Simulation summary

[DFT-PBEsol] (112̄0)-oriented ilmenite-type O₃TiZn surface, slab thickness = 7.6 Å: average nearest-neighbour interatomic distance = 1.881 Å, geometric slab thickness excluding atomic radii = 6.619 Å, shortest interatomic distance = 1.810 Å
[PET-OMAD-S (machine-learned potential)] ordered Cd₀.₅Zn₀.₅Te₀.₇₅Se₀.₂₅ (#160) (remark: doubtful: the cell and its end members may not have kept one structure): ΔE_mix vs. R3m CdZnSe₂ and R3m CdZnTe₂ = -1.128 meV atom⁻¹
[DFT-PBEsol] (100)-oriented ordered HgSe₀.₈Te₀.₂ surface (#119), slab thickness = 8.8 Å: valence band maximum below the vacuum level = 5.14 eV
[DFT-r2SCAN] CeCo2Si2 (I4/mmm), neutral Co-on-Ce antisite defect, 25-atom simulation cell, with respect to the elemental phases: defect formation enthalpy ΔHf = 4.08 eV
[PBE+rVV10L] CoFeMn₂Ni₁₂ (#139) (remark: doubtful: it includes the strain energy of another functional's geometry): ΔE_mix vs. P4/mmm MnCoNi₆ and P4/mmm MnFeNi₆ = 1.523 meV atom⁻¹
[DFT-PBE] CoCuNi (#156), Ni_Co×, 27-atom supercell: average outward relaxation of the first-neighbor shell around the defect = 0.004 Å, maximum host-atom displacement Δr_max = 0.011 Å
[DFT (LDA)] As₂BaCuZn (#119), Ni_Zn, 20% Ni doping: DOS within ~0.4 eV of EF = 0.414 states/eV per atom
[rigid-ion Morse (force field)] Al4GeO8 (C2/m), (001) surface, 7.6 Å film: surface energy per unit area = 2.21 J m⁻²
[vdW-DF-cx] ordered W₀.₅Mo₀.₅S₂ (#12), isolated sheet, 1 ML (remark: doubtful: it includes the strain energy of another functional's geometry): enthalpy of formation = -1.00 eV per atom
[HSEsol] (010)-oriented ordered HgSe₀.₂Te₀.₈ surface (#8), slab thickness = 9.1 Å: electron affinity (EA) = 4.27 eV
[SevenNet-0 (machine-learned potential)] ordered Hf₀.₅Ti₀.₅N (#59) (remark: without LO-TO splitting): maximum zone-center phonon frequency (no LO-TO splitting) = 529 1/cm
[DFT (LDA)] GeSi5N8 (I-4), Ga substituting for Si (site 1 of 2), 1 in 10 (remark: doubtful: it includes the strain energy of another functional's geometry): substitution energy = 3.34 eV
[vdW-DF-cx] PtGe2 (Pnnm), neutral Pt interstitial, 24-atom cell: DOS within ~0.4 eV of EF = 0.308 states/eV per atom
[r²SCAN+D3(BJ)] monoclinic HfO2 (P21/c), (001) surface, 13.1 Å film: surface energy per unit area = 1.94 J m⁻²
[DFT-PBEsol] As₂Ga₄NP (#82), C_N, on 1 of 4 sublattice sites: substitution energy = 2.17 eV
[DFT (LDA)] Pb4SeTe3 (R-3m), neutral Se vacancy, 32-atom cell, from the pure elements: defect formation enthalpy ΔHf = 2.29 eV